DFT results

According to PBEsol+DMFT, L12 CrPt3 (Pm-3m) ((110) biaxial strain, ε∥ = +3%, ε⊥ = 0) has a theoretical bandgap of 0.0 eV.